Crystal & Space group & System & Theory & Formation energy [eV] \\
\hline
SiGe$_5$N$_8$ & Pm, #6 & neutral Ge vacancy defect (site 3 of 5), 28-atom supercell, referenced to the pure elements & DFT (PBE) & 8.7 \\